{"formula": "Cd2BeO3", "sg": "Cmc21", "case": "V on Cd's site", "xc": "hybrid DFT (HSE06)", "(3+/2+) charge transition level above the VBM [eV]": 1.06, "(3+/2+) charge transition level below the CBM [eV]": 1.09}
{"formula": "ZnTi(BO₃)₂", "sg": "#14", "case": "point defect Li(Zn)", "xc": "r²SCAN with HSE06 band edges", "remark": "further charges may be stable", "acceptor ionization energy (0/-) [eV]": 1.00, "(0/-) charge transition level below the CBM [eV]": 3.38}